Within optB86b-vdW, YPt₃P [P4mm] (remark: without LO-TO splitting) is found to have a maximum zone-center phonon frequency (no LO-TO splitting) of 447 cm⁻¹. Within r²SCAN+D3(BJ)-ATM, Rb3K3Te2F2 [Fmmm] is found to have a hole effective mass (harmonic mean over directions) of 0.692 m_0 and a highest Gamma-point phonon wavenumber of the calculated cell of 245.2 cm⁻¹. Within r2SCAN, Hf₂Zr₂O [P4/mmm] is found to have a lowest zone-center optical phonon frequency (negative if imaginary) of 110.6 cm⁻¹. Within rVV10, SnH4 [C2/c] (at 8 GPa) (remark: without LO-TO splitting) is found to have a maximum zone-center phonon frequency (no LO-TO splitting) of 1932 cm⁻¹.